Simulation summary

formula & symmetry & theory & result \\
\hline
ordered Sn$_{0.6}$Si$_{0.2}$Ge$_{0.2}$ & R3m & DFT (r2SCAN) & highest Γ-point phonon frequency of the simulation cell 358.7 1/cm; ΔE$_{mix}$ vs. R3m Sn$_{3}$Ge$_{2}$ and R3m Sn$_{3}$Si$_{2}$ 2.779 meV atom⁻¹ \\
Ag$_{3}$Cu & P6$_{3}$/mmc & WC & ΔH$_{f}$ 0.09 eV per atom \\